DFT results

Within r2SCAN+rVV10, Nd-substituted polar orthorhombic ZrO2 with Nd on 6.25% of cation sites and 1.56% of the O sites vacant to compensate it ((111) layer biaxially strained by -2%, one Zr30Nd2O63 quasirandom cell, no configurational averaging) is found to have a mean q_B(Nd) of 2.21 e, a mean q_B(Zr) of 2.68 e and a mean q_B(O) of -1.35 e.